crystal  symmetry  method  remark  bulk over shear modulus  longitudinal sound speed [km/s]  transverse sound speed [km/s]  mean sound speed [km/s]  Debye temperature [K]  minimum lattice thermal conductivity [W/(m K)]
Ga<sub>2</sub>Se<sub>2</sub>S  Cc, no. 9  r2SCAN meta-GGA  -  1.51  3.77  2.24  2.48  254  0.55
Nb<sub>6</sub>Sr<sub>7</sub>O<sub>21</sub>  R-3, no. 148  r2SCAN meta-GGA  metallic, and in good metals electrons carry most of the heat  1.96  6.61  3.64  4.06  510  1.4
Mg<sub>6</sub>La<sub>2</sub>Ca  P6/mmm, no. 191  r2SCAN meta-GGA  metallic, and in good metals electrons carry most of the heat  1.54  4.46  2.63  2.92  284  0.58
Ta<sub>3</sub>LiO<sub>8</sub>  P2<sub>1</sub>/c, no. 14  r2SCAN meta-GGA  -  1.70  5.12  2.94  3.26  431  1.2
Sn<sub>3</sub>Co<sub>2</sub>  C2/c, no. 15  r2SCAN meta-GGA  metallic, and in good metals electrons carry most of the heat  2.01  4.26  2.33  2.60  290  0.70
KMo<sub>3</sub>O<sub>14</sub>P<sub>2</sub>  P2<sub>1</sub>/m, no. 11  r²SCAN+U  -  1.79  4.57  2.58  2.87  356  0.94
CoCaPN  P4/nmm, no. 129  r2SCAN meta-GGA  metallic, and in good metals electrons carry most of the heat  1.62  7.65  4.45  4.94  623  1.7
KScH2As2O8  C2/c  r2SCAN meta-GGA  -  1.85  5.14  2.88  3.21  398  1.1
PtMnBi<sub>2</sub>O<sub>8</sub>  Cmmm, no. 65  r2SCAN meta-GGA  metallic, and in good metals electrons carry most of the heat  2.84  5.39  2.64  2.96  381  1.1
Ba<sub>6</sub>SrZrB<sub>6</sub>O<sub>18</sub>  R-3, no. 148  r2SCAN meta-GGA  -  2.02  4.91  2.68  2.99  364  0.96
CuY<sub>3</sub>Te<sub>2</sub>  C2/m, no. 12  r²SCAN+rVV10  metallic, and in good metals electrons carry most of the heat  2.39  4.05  2.10  2.35  233  0.51
PdRuY<sub>2</sub>C  P4/mmm, no. 123  r2SCAN meta-GGA  metallic, and in good metals electrons carry most of the heat  2.40  5.26  2.72  3.04  341  0.84
Ga<sub>5</sub>AgSe<sub>4</sub>S<sub>4</sub>  P-42m, no. 111  r2SCAN meta-GGA  -  2.04  3.89  2.12  2.36  245  0.55
AlMg<sub>11</sub>Ca  C2/m, no. 12  r2SCAN meta-GGA  metallic, and in good metals electrons carry most of the heat  1.46  6.42  3.84  4.25  441  0.96
AgMgCa<sub>2</sub>N  P4/mmm, no. 123  r2SCAN meta-GGA  metallic, and in good metals electrons carry most of the heat  1.81  5.31  2.99  3.33  362  0.84
Co<sub>3</sub>Mg<sub>2</sub>O<sub>8</sub>  P-1, no. 2  r²SCAN+U  -  2.51  7.44  3.80  4.25  594  1.8
Al<sub>3</sub>La<sub>3</sub>Si  Imm2, no. 44  r2SCAN meta-GGA  metallic, and in good metals electrons carry most of the heat  1.49  4.80  2.86  3.16  314  0.65
Zr3NbRh2  P4/mmm  r2SCAN meta-GGA  metallic, and in good metals electrons carry most of the heat  4.58  4.85  1.99  2.26  254  0.70
Co<sub>7</sub>Mg<sub>4</sub>P<sub>6</sub>  Im-3m, no. 229  r2SCAN meta-GGA  metallic, and in good metals electrons carry most of the heat  1.42  7.49  4.52  4.99  649  1.8
CoCaP<sub>2</sub>O<sub>7</sub>  P-1, no. 2  r²SCAN+U  -  1.88  6.10  3.40  3.78  500  1.4
tetragonal DyFe2Ge2  No. 139  r2SCAN meta-GGA  metallic, and in good metals electrons carry most of the heat  1.99  4.79  2.63  2.93  342  0.86
La2MgZnS5  Cmc21  r2SCAN meta-GGA  -  1.90  5.36  2.98  3.31  355  0.81
InP<sub>4</sub>N<sub>7</sub>  Pmn2<sub>1</sub>, no. 31  r2SCAN meta-GGA  -  1.22  7.94  4.97  5.47  714  1.9
ZnPd<sub>3</sub>B  Cc, no. 9  r2SCAN meta-GGA  metallic, and in good metals electrons carry most of the heat  4.09  4.55  1.95  2.21  276  0.83
ZnZr<sub>6</sub>Sb<sub>2</sub>  P-62m, no. 189  r2SCAN meta-GGA  metallic, and in good metals electrons carry most of the heat  1.77  5.32  3.02  3.35  357  0.81
SnLa<sub>5</sub>Ge<sub>2</sub>  I4/mcm, no. 140  r2SCAN meta-GGA  metallic, and in good metals electrons carry most of the heat  1.72  3.61  2.07  2.30  216  0.43
Pd2SnSi  Pmn21  r2SCAN meta-GGA  metallic, and in good metals electrons carry most of the heat  2.59  4.77  2.41  2.70  313  0.81
FeNi6Sb  P4/mmm  r2SCAN meta-GGA  metallic, and in good metals electrons carry most of the heat  2.23  5.74  3.04  3.40  445  1.3
AlAu<sub>2</sub>Mg<sub>3</sub>Ca<sub>2</sub>  Cm, no. 8  r2SCAN meta-GGA  metallic, and in good metals electrons carry most of the heat  2.27  3.94  2.07  2.32  243  0.56
Rh<sub>4</sub>FeTiMg<sub>2</sub>  P4/mmm, no. 123  r2SCAN meta-GGA  metallic, and in good metals electrons carry most of the heat  2.00  5.94  3.26  3.63  447  1.2
V6Mo5Ru  Immm  r2SCAN meta-GGA  metallic, and in good metals electrons carry most of the heat  2.56  6.55  3.32  3.72  458  1.3
InNbTe<sub>2</sub>O<sub>8</sub>  Pca2<sub>1</sub>, no. 29  r2SCAN meta-GGA  -  1.88  4.65  2.60  2.89  362  0.97